Simulation summary

Sb2Te3 in P-3m1 was studied in r2SCAN+rVV10, where its zz component of the Sb electric-field-gradient tensor in its principal axis system equals 0.45 ×10²¹ V/m², its EFG asymmetry parameter η at the Sb site equals 0.00, its abs(C_Q) for Sb equals 5.85 MHz and its highest-frequency Sb NQR line equals 1.75 MHz. Ir3Sn7 in Im-3m was studied in r²SCAN, where its zz component of the Ir electric-field-gradient tensor in its principal axis system equals 0.81 ×10²¹ V/m², its EFG asymmetry parameter η at the Ir site equals 0.00, its abs(C_Q) for Ir equals 15.9 MHz and its highest-frequency Ir NQR line equals 7.95 MHz. tetragonal CaHf2Pt2 in I4/mmm was studied in r²SCAN, where its zz component of the Hf electric-field-gradient tensor in its principal axis system equals 20.5 ×10²¹ V/m². Within r²SCAN, tetragonal RuRhPt in I4mm is found to have a zz component of the Pt electric-field-gradient tensor in its principal axis system of 1.96 ×10²¹ V/m² and an EFG asymmetry parameter η at the Pt site of 0.00. triclinic Mg4IrSn in P-1 was studied in r²SCAN, where its zz component of the Ir electric-field-gradient tensor in its principal axis system equals -29.7 ×10²¹ V/m², its EFG asymmetry parameter η at the Ir site equals 0.72, its abs(C_Q) for Ir equals 585 MHz and its highest-frequency Ir NQR line equals 317 MHz. Within r²SCAN, tetragonal FeRhPt2 in P4/mmm is found to have a zz component of the Pt electric-field-gradient tensor in its principal axis system of 3.51 ×10²¹ V/m² and an EFG asymmetry parameter η at the Pt site of 0.00. Ca2AuAs2 in C2/m was studied in r²SCAN, where its zz component of the Au electric-field-gradient tensor in its principal axis system equals 45.1 ×10²¹ V/m², its EFG asymmetry parameter η at the Au site equals 0.16, its abs(C_Q) for Au equals 597 MHz and its highest-frequency Au NQR line equals 300 MHz. Within r²SCAN, tetragonal ordered Y2Mg0.5Zn0.5 in P4/mmm is found to have a zz component of the Mg electric-field-gradient tensor in its principal axis system of -0.25 ×10²¹ V/m², an abs(C_Q) for Mg of 1.21 MHz, a highest-frequency Mg NQR line of 0.363 MHz, a zz component of the Zn electric-field-gradient tensor in its principal axis system of -1.08 ×10²¹ V/m², an abs(C_Q) for Zn of 3.18 MHz and a highest-frequency Zn NQR line of 0.954 MHz. Within r²SCAN, tetragonal Zr4FeIr in I422 is found to have a zz component of the Ir electric-field-gradient tensor in its principal axis system of -17.9 ×10²¹ V/m², an EFG asymmetry parameter η at the Ir site of 0.00, an abs(C_Q) for Ir of 354 MHz and a highest-frequency Ir NQR line of 177 MHz. Within r²SCAN, tetragonal BaIrCuGa2 in P4/mmm is found to have a zz component of the Ir electric-field-gradient tensor in its principal axis system of -5.42 ×10²¹ V/m² and an EFG asymmetry parameter η at the Ir site of 0.00. Pd6AuBi2 in C2/m was studied in r²SCAN, where its zz component of the Au electric-field-gradient tensor in its principal axis system equals -9.21 ×10²¹ V/m², its EFG asymmetry parameter η at the Au site equals 0.72, its abs(C_Q) for Au equals 122 MHz and its highest-frequency Au NQR line equals 65.9 MHz. Within r2SCAN+rVV10, rhombohedral SrCa2P in R-3m is found to have a zz component of the Sr electric-field-gradient tensor in its principal axis system of -0.94 ×10²¹ V/m², an EFG asymmetry parameter η at the Sr site of 0.00, an abs(C_Q) for Sr of 6.96 MHz, a highest-frequency Sr NQR line of 1.16 MHz, a zz component of the Ca electric-field-gradient tensor in its principal axis system of 0.81 ×10²¹ V/m² and an EFG asymmetry parameter η at the Ca site of 0.00. Within r²SCAN, CaAg4Au4 in I4/mmm is found to have a zz component of the Au electric-field-gradient tensor in its principal axis system of 6.93 ×10²¹ V/m², an EFG asymmetry parameter η at the Au site of 0.71, an abs(C_Q) for Au of 91.7 MHz and a highest-frequency Au NQR line of 49.5 MHz. tetragonal HfZrAu2Ge4 in P4mm was studied in r²SCAN, where its zz component of the Hf electric-field-gradient tensor in its principal axis system equals -0.96 ×10²¹ V/m², its abs(C_Q) for Hf equals 78.2 MHz and its highest-frequency Hf NQR line equals 16.8 MHz. hexagonal Zr3Pt2CuAl3 in P-62m was studied in r²SCAN, where its zz component of the Pt electric-field-gradient tensor in its principal axis system equals 17.8 ×10²¹ V/m² and its EFG asymmetry parameter η at the Pt site equals 0.00. orthorhombic BaPtBi2 in Cmcm was studied in r2SCAN+rVV10, where its zz component of the Pt electric-field-gradient tensor in its principal axis system equals -2.82 ×10²¹ V/m² and its EFG asymmetry parameter η at the Pt site equals 0.58. Within r2SCAN+rVV10, orthorhombic CsAuAmSe3 in Cmcm is found to have a zz component of the Au electric-field-gradient tensor in its principal axis system of -10.6 ×10²¹ V/m² and an EFG asymmetry parameter η at the Au site of 0.03. Within r2SCAN+rVV10, rhombohedral KOsCl6 in R-3 is found to have a zz component of the Os electric-field-gradient tensor in its principal axis system of 1.26 ×10²¹ V/m² and an EFG asymmetry parameter η at the Os site of 0.00. rhombohedral Ca2IrGa in R3m was studied in r2SCAN+rVV10, where its zz component of the Ir electric-field-gradient tensor in its principal axis system equals 14.6 ×10²¹ V/m², its EFG asymmetry parameter η at the Ir site equals 0.00, its abs(C_Q) for Ir equals 289 MHz and its highest-frequency Ir NQR line equals 144 MHz. Within r²SCAN, orthorhombic Pd3Au in Imm2 is found to have a zz component of the Au electric-field-gradient tensor in its principal axis system of 1.09 ×10²¹ V/m², an EFG asymmetry parameter η at the Au site of 0.80, an abs(C_Q) for Au of 14.4 MHz and a highest-frequency Au NQR line of 7.90 MHz. trigonal TlHgScCl6 in P-31c was studied in r2SCAN+rVV10, where its zz component of the Hg electric-field-gradient tensor in its principal axis system equals 1.91 ×10²¹ V/m², its EFG asymmetry parameter η at the Hg site equals 0.00, its abs(C_Q) for Hg equals 17.9 MHz and its highest-frequency Hg NQR line equals 8.95 MHz. Within r²SCAN, tetragonal Y2AuAl8 in P4/mmm is found to have a zz component of the Au electric-field-gradient tensor in its principal axis system of 8.83 ×10²¹ V/m², an EFG asymmetry parameter η at the Au site of 0.00, an abs(C_Q) for Au of 117 MHz and a highest-frequency Au NQR line of 58.4 MHz. Within r2SCAN+rVV10, CsCeAuSe3 in Cmcm is found to have a zz component of the Au electric-field-gradient tensor in its principal axis system of -9.33 ×10²¹ V/m² and an EFG asymmetry parameter η at the Au site of 0.02. Within r²SCAN, hexagonal BaPt3Au2 in P6/mmm is found to have a zz component of the Au electric-field-gradient tensor in its principal axis system of -32.2 ×10²¹ V/m², an EFG asymmetry parameter η at the Au site of 0.00, an abs(C_Q) for Au of 425 MHz and a highest-frequency Au NQR line of 213 MHz.